Computed values

- surface step SiH$_{3}$CH$_{3}$* → CH$_{3}$* + SiH$_{3}$* on Si-terminated C54-TiSi$_{2}$(111) with a preadsorbed Br coverage of 8.8 nm⁻², 1.36 nm² cell: RPBE//rev-vdW-DF2 (remark: the surface itself rearranges; an adsorbed state may be short-lived; the layer has a lower arrangement that the search missed; the search may have missed a lower arrangement of the layer; may include a further rebuilding of the surface; the layer is metastable; only an estimate, as no saddle converged; the reactant is unbound in this method, so this means little) E$_{TS}$ − E$_{IS}$, with the adsorbed reactant as initial state 3.25 eV
- non-crystalline In–Ga–Zn oxide with [In]:[Ga]:[Zn] = 2:3:1, O atom (bonded to 2 In and 1 Ga; 2.63 Å from the defect) at an O vacancy with one H 3.4 Å away (charge -1; as H on metal; the missing O was bonded to 2 In, 1 Ga and 1 Zn; the metals nearest to the vacant site are In at 1.5 Å, In at 1.8 Å, In at 2.6 Å, In at 2.8 Å and Ga at 3.4 Å): DFT (r2SCAN) (remark: not checked against measurements; a learned potential made the glass; metals trap two of the electrons, and in HSE06 such forms are almost never as stable as charge +1; without the cell's charged background, about 0.2 eV higher per unit of positive charge; with the core hole its sign may differ) initial-state contribution to the O 1s binding energy shift from the average over O atoms in the defect-free film 0.08 eV, O 1s binding energy shift in the initial-state approximation, relative to the same atom without the defect 0.31 eV
- B_Ga at the 180° (11$\bar{2}$0) domain wall in wurtzite GaN, the armchair inversion boundary, charge 0, one defect per 114 Å² of wall: r2SCAN on r2SCAN+rVV10 geometries (remark: not checked against measurements) defect–domain-wall binding energy (positive = attractive) 0.265 eV, magnitude of ΔE between the domains on either side of the wall 0.000 eV
- Ge(100)(2×1) with two H atoms per dimer (one on each Ge), etch step (*Ge)2(*GeH)Ge(OH) + H2O(g) + H2O(g) → (*Ge)2Ge(OH)2 + *GeH2 + H2O(g) (H2O breaking the Ge-Ge dimer bond, with a second H2O as the proton's relay), 1.28 nm² cell: r2SCAN+rVV10 outward surface dipole change per cell from before to after the step, with any gas-phase product removed -0.04 e Å
- N(CH$_{3}$)$_{2}$/RuAl(110), Al/Ru-terminated surface, 1.01 nm² cell: rev-vdW-DF2 (remark: not checked against measurements; the surface itself rearranges; a forced packing, past saturation) Ē_f per adsorbate (θ = 6.9 nm⁻², zero of energy: CH$_{4}$(g), NH$_{3}$(g), H$_{2}$(g)) 2.47 eV
- clean Ir(111) single-crystal surface, ordered monolayer of the alkyne C8H6 (R-C≡CH → RCC* + ½ H2, R = phenyl), 4.49 molecules per nm², 2 per cell: rev-vdW-DF2 (remark: not checked against measurements; a thicker slab probably binds a little more strongly) average reaction energy per adsorbate (uncoated surface and gas as reference, negative = favourable) -1.97 eV, monolayer formation energy per unit area from the uncoated surface and the gas (negative if favourable) -8.8 eV/nm²
- dissociation of adsorbed O$_{2}$ into 2 O adatoms on Ru(0001) with PF$_{3}$ preadsorbed at 2.9 nm⁻², 1.02 nm² cell: harmonic transition-state theory on rev-vdW-DF2 (remark: this method missed its lab check on clean surfaces' barriers; any barrier to entering the layer is left out; the saddle is mainly another motion than the bond's breaking) log10(reaction probability per collision from the gas) at 300 °C, site blocking by the layer ignored 0.0
- Re_4 on single-layer WS$_{2}$, lowest form found, unreacted with the surface: HSE06+D3(BJ)//r2SCAN+rVV10 (remark: the same calculation in r2SCAN+rVV10 missed its lab check; rests on an intact structure that is metastable against reacting with the surface) energy released per atom on forming the adsorbed cluster from free gas-phase atoms (positive if exothermic) 3.73 eV, fragmentation energy into adsorbed clusters of 2 and 2 atoms 4.48 eV
- AlH$_{3}$Cl adsorbate on Ni$_{2}$Al$_{3}$(10$\bar{1}$1), Al-terminated: rev-vdW-DF2 (remark: this method missed its lab check) formation energy, ΔE$_{form}$, using solid Al, HCl gas and H$_{2}$ gas as references -2.84 eV
- clean Au(111) single-crystal surface, ordered monolayer of the amine C4H11N (R-NH2 → RNH2*, R = butyl), 3.92 molecules per nm², 2 per cell: optB88-vdW on rev-vdW-DF2 geometries (remark: not checked against measurements; noisy by about 0.05 eV; without the herringbone reconstruction) bare-substrate work function 5.51 eV
- α-cristobalite SiO$_{2}$(101) with OSiMe3 and OH coverages of 2.4 and 2.4 nm⁻², surface Si atom (bonded to O and 2 C, and to O of the adsorbate; 1.2 Å below the adsorbate-free surface's top heavy atom) beside reacted trifluoroacetylacetone (enol) (turned into C6H8F3O2 (with CH3 from the slab, on Si)), coverage 0.61 per nm²: r2SCAN+rVV10 (remark: one of several forms of this termination; other products may be lower) Si–O bond length 1.65 Å, Si-C bond length (min) 1.84 Å, maximum Si–C bond length 1.85 Å, bond length between surface Si and adsorbate O 1.66 Å
- a single Al adatom on monolayer MoSe2: DFT (PBEsol) (remark: the same calculation in r2SCAN+rVV10 missed its lab check on barriers; the program warned about an electronic state) ΔE$_{hop}$, easy direction 0.267 eV
- α-quartz germania in P3$_{1}$21, #152, N substituting for O, net spin 1 μB at charge +2 and 2 μB at charge +1, in a metastable form at charge +1: hybrid DFT (HSE06) (remark: it has rearranged away from the named sites; the same atoms are lower as another defect) mass-weighted displacement ΔQ between charge states +2 and +1 7.68 amu^½ Å, maximum atomic displacement between charge states +2 and +1 0.42 Å
- gas-phase abstraction Cu(hfac)(vtms) + CH3 → Cu(Si(CH2)(CH3)2(CHCH2))(hfac) + CH4, hfac: hexafluoroacetylacetonate, vtms: vinyltrimethylsilane, SiC5H12: transition-state theory with Eckart tunneling on PBE0-D3(BJ)//ωB97X-D3(BJ) (remark: not checked against measurements) log10 of the high-pressure-limit rate constant (cm³ molecule⁻¹ s⁻¹) at 100 °C -17.4, log10 of the high-pressure-limit rate constant (cm³ molecule⁻¹ s⁻¹) at 200 °C -16.8, log10 of the high-pressure-limit rate constant (cm³ molecule⁻¹ s⁻¹) at 300 °C -16.3, log10 of the high-pressure-limit rate constant (cm³ molecule⁻¹ s⁻¹) at 400 °C -15.9
- one Ne atom on free-standing monolayer h-BN with a 16-atom hole (four rings, fused as in pyrene) whose 10 rim atoms each carry one H, the relaxed defect's two sides differ, and one is called the upper, in its physisorption well on the way in from above: HSE06-D3(BJ) on r2SCAN+rVV10 geometries computed Γ–Γ electronic gap with 122 membrane atoms per supercell 5.78 eV
- antipolar orthorhombic Hf$_{0.5}$Zr$_{0.5}$O$_{2}$ (space group Pbca) with substitutional strontium at 3.12% of cation sites, charge-compensating vacancies at 1.56% of O sites and uncompensated vacancies at another 1.56% of O sites, stress-free, one quasi-random Zr16Hf15SrO62 cell: DFT (LDA) (remark: not checked against measurements) smallest of the three pseudocubic lattice parameters 4.975 Å, pseudocubic lattice parameter b$_{pc}$, with a$_{pc}$ ≤ b$_{pc}$ ≤ c$_{pc}$ 5.043 Å, longest pseudocubic lattice parameter 5.204 Å
- gallium arsenide, S–vacancy complex (S$_\text{As}$–V$_\text{Ga}$), in its lowest form at each charge: hybrid DFT (HSE06) (remark: the spin is unsure) CTL (0/-1) referenced to the valence band edge, cell volume changed hydrostatically by -1.5% 0.261 eV, CTL (0/-1) referenced to the valence band edge, cell volume changed hydrostatically by +1.5% 0.277 eV, ε(0/-1) − E$_{VBM}$ at +2% (001) biaxial strain, lowest-energy orientation 0.138 eV, CTL (0/-1) from the valence band edge at -1% strain, [110] uniaxial loading, most favourable orientation 0.201 eV, CTL (0/-1) from the valence band edge at +1% strain, [110] uniaxial loading, most favourable orientation 0.248 eV
- pristine bixbyite-type In$_{2}$O$_{3}$(111), O atom (in HO2; bonded to O, and to 2 In of the surface) of reacted H2O2 (split into HO2 (on In) and H (on O)), coverage 0.56 per nm²: HSE06 ΔSCF on r2SCAN+rVV10 geometries (remark: other products may be lower; less sure, as electrons probably drifted into a level that the hole pulls down) O 1s binding energy (referenced to the vacuum level of the adsorbate-free surface, calibrated to one measured line) 537.43 eV, O 1s core-level shift with respect to the substrate line 2.53 eV
- rhombohedral bismuth(III) selenide in R$\bar{3}$m, #166, Ir substituting for Bi: hybrid DFT (HSE06) (remark: this method missed its lab check) sole stable charge state 0.00 e
- YAG (YAG) in Ia$\bar{3}$d, #230, Ag substituting for Al, on the 16a site with 6 O neighbours at a mean 1.92 Å: DD-RSH-CAM (remark: less sure for a partly filled d or f shell; the host's gap may be too wide) (-/2-) charge transition level above the VBM 4.55 eV, (-/2-) charge transition level below the CBM 3.53 eV
- WZ Ga$_{0.67}$Sc$_{0.33}$N(0001) between Ti-terminated TiB$_{2}$(0001) plates with no voltage across them, 8 cation planes thick, ordered alloy with zigzag chains of the rarer cation, AlB2-type TiB2 strained to fit the film, single domain, planes counted from the interface that the polarization points away from: r2SCAN+rVV10 (remark: not checked against measurements; the electrode is strained by up to 5.3%; an interface reacted) out-of-plane polar offset Δz(cation–anion) at cation plane 1 1.11 Å, out-of-plane polar offset Δz(cation–anion) at cation plane 2 0.59 Å, out-of-plane polar offset Δz(cation–anion) at cation plane 3 0.58 Å, out-of-plane polar offset Δz(cation–anion) at cation plane 4 0.59 Å, out-of-plane polar offset Δz(cation–anion) at cation plane 5 0.61 Å, out-of-plane polar offset Δz(cation–anion) at cation plane 6 0.62 Å
- amorphous In-Ga-Zn oxide (In:Ga:Zn = 2:1:3), O atom (bonded to 1 In, 1 Ga and 2 Zn; 2.54 Å from the defect) at interstitial H (charge -1; as H on metal; nearest metals Zn at 1.7 Å, Zn at 1.7 Å, Zn at 2.6 Å, Zn at 2.7 Å and Zn at 3.0 Å): DFT (r2SCAN) (remark: not checked against measurements; a learned potential made the glass; usually not the lowest form at this charge; includes a lasting rearrangement of the glass; without the cell's charged background, about 0.2 eV higher per unit of positive charge; with the core hole its sign may differ) initial-state contribution to the O 1s binding energy shift from the average over O atoms in the defect-free film 0.66 eV, O 1s binding energy shift in the initial-state approximation, relative to the same atom without the defect -0.06 eV
- hexagonal tantalum nitride in P$\bar{6}$2m, #189, solute V atoms, rich limits set by the pure elements or spontaneous vacancies, ignoring other compounds: RPBE on r2SCAN geometries (remark: the same calculation in r2SCAN missed its lab check; may not be converged with the cell's size; this route is in doubt) Ta-rich equilibrium activation enthalpy of diffusion via V_Ta, with its most stable site as the zero of energy 5.93 eV, Q (V_Ta mechanism, equilibrium, N-rich, from the most stable site) 3.96 eV
- Si$_{2}$N$_{2}$O (amorphous), reaction Si-N + CH3OH → Si-OCH3 + H-N of one molecule with one Si-N bond, at one 1.72 Å bond picked for a low transition state, with the attacked Si bonded to 1 O and 3 N, and the leaving N to 3 Si at angles of 87° and 122° to the bond, at the transition state: r2SCAN+rVV10 (remark: a learned potential made the glass; the attacked bond doesn't fully break) attacked-Si Bader charge 3.15 e, Bader effective charge of the departing N atom -2.17 e, Bader charge q of the O from the incoming molecule -1.31 e, QTAIM charge of the transferred H atom 0.54 e